Calculated properties

- aqueous [CeF3(OH)(H2O)3], pentagonal bipyramidal, singlet: ωB97M-V/SMD//B3LYP-D4 with no outer waters minimum Ce–F Wiberg bond order 0.82, greatest Wiberg index W(Ce–F) 0.87, Ce–OH Wiberg bond index 1.09, WBI_min(Ce–OH2) 0.29, largest Ce–O(water) Wiberg bond index 0.32